DFT (PBEsol) gives a neutral niobium vacancy in ordered Ta₀.₅Nb₀.₅C [Pmma] (supercell size: 32 atoms, reference: pure elements) a ΔE_f of 5.34 eV.
vdW-DF-cx gives a neutral H interstitial in WCu [P4/mmm] (32-atom cell, Cu-rich) (remark: doubtful: it includes the strain energy of another functional's geometry) a ΔE_f of 0.05 eV.
MACE-MPA-0 (machine-learned potential) predicts that a neutral Sb vacancy in SbBN2 [P-3m1] (32-atom cell, from the pure elements) (remark: doubtful: it includes the strain energy of another functional's geometry) has a ΔE_f of -0.28 eV.
DFT (PBE) predicts that a neutral barium vacancy (site 2 of 2) in four-layer hexagonal barium ruthenate (supercell size: 40 atoms, reference: pure elements) (remark: doubtful: it includes the strain energy of another functional's geometry) has a ΔE_f of 5.73 eV.
SevenNet-l3i5 (machine-learned potential) predicts that a neutral Si vacancy (site 1 of 2) in GeSi5N8 [I-4] (28-atom cell, from the pure elements) has a ΔE_f of 9.84 eV.
PET-OMat-S (machine-learned potential) predicts that a neutral sodium vacancy in sodium antimonate [Fd-3m] (supercell size: 40 atoms, reference: pure elements) has a ΔE_f of 3.71 eV.
PBE+D3(BJ) predicts that a neutral tellurium vacancy (site 2 of 2) in ordered GaTe₀.₅Se₀.₅ [P3m1] (supercell size: 32 atoms, reference: pure elements) (remark: doubtful) has a ΔE_f of 2.28 eV.
SevenNet-0 (machine-learned potential) gives a neutral copper interstitial defect in ordered Hg₀.₅Zn₀.₅S [P6₃mc] (supercell size: 32 atoms, reference: pure elements) a ΔE_f of 0.76 eV.